1. Ba2PtSi (P21/m, monoclinic): r2SCAN (remark: elastically unstable) mass per unit volume 6.60 g/cm³
2. Ge2Sc7Te2 (Imm2, orthorhombic): r2SCAN mean Sc Bader volume 14.7 Å3, mean Ge Bader volume 34.2 Å3, mean Te Bader volume 37.5 Å3